Simulation summary

Calculations on GaP(001) contacted by Hf3Rh5 with r2SCAN meta-GGA yield an interface energy of 0.79 J/m². With r2SCAN meta-GGA, we obtain for c-BN(001) contacted by VGe2 an interface energy of 3.90 J/m².